First-principles data

Crystal  Space group  Theory  Density of states within about 0.2 eV of the Fermi energy [states/eV per atom]
LaAu4Ge3  P4/mmm  BLYP  0.414